Simulation summary

scheelite-type PbWO4 (space group I41/a), (001) surface, 6.0 Å film by DFT-PBEsol → conduction band minimum below the vacuum level 3.8 eV
Cu2O (space group Pn-3m), (111)-oriented surface, slab thickness = 10.0 Å by DFT-PBE → calculated Eg 0.5 eV [experimental value: bulk Cu2O (Pn-3m): band gap 2.0 eV (0 K)]